Calculated properties

Compound	Symmetry	Functional	Compression modulus [GPa]
InLu5	P4/mmm, tetragonal	r2SCAN	49
BaIn2H2	P-3m1	HSE06	35
BeNaAgSiSe4	I-4	PBEsol	49
CuRu2Nb	P4/mmm, tetragonal	PBEsol	258
LaY4Ag	P4/mmm	PBEsol	45
Al2GaCuCa	I4mm, tetragonal	PBEsol	76
In4CdSb4S	R3m, rhombohedral	PBEsol	44
ScGeSbTe4	R3m	rVV10	35